First-principles data

We ran PBE+D3(BJ) on W3MoTeSe7 (Pm) and found that its energy relative to the composition-weighted average of W3MoTe8 and W3MoSe8 in their Pm forms is -3.878 meV atom⁻¹.

We ran optB86b-vdW on MoSe4Te4W3 (Pm, No. 6) (remark: doubtful: it includes the strain energy of another functional's geometry) and found that its energy relative to the composition-weighted average of W3MoTe8 and W3MoSe8 in their Pm forms is -8.464 meV atom⁻¹.